First-principles data

At the r2SCAN+rVV10 on rescaled rev-vdW-DF2 geometries level, Cu-for-N substitution at one site 2.4 Å below the N-terminated epsilon-TaN(10-11) surface (remark: the same calculation in rev-vdW-DF2 missed its lab check on pure metals) shows a defect formation energy of substitutional Cu at N site, referenced to elemental solid Cu and gaseous NH3 minus 3/2 H2 of 6.06 eV and an energy change on moving the impurity to this site from an equivalent site 4.8 Å below the surface of -0.93 eV.
According to r2SCAN, K on Ru's site in amorphous Ru37Ta37N26 (mean over sites) (remark: not checked against measurements; a learned potential made the glass; only 2 sites gave a value) has a substitutional defect formation energy (bulk K and bulk Ru reservoirs) of 4.58 eV.